First-principles data

CoMo₂Pt (Pmmm) | r2SCAN | net spin moment 0.0 μB per atom
C₁₀H₂₀CuN₂O₆ (P2₁/c) | r2SCAN+rVV10 | net spin moment 0.0 μB per atom
CrCuGa₂Pd₄ (P4/mmm) | r2SCAN | net spin moment 0.6 μB per atom
CeHPt (Cmcm) | r2SCAN | net spin moment 0.3 μB per atom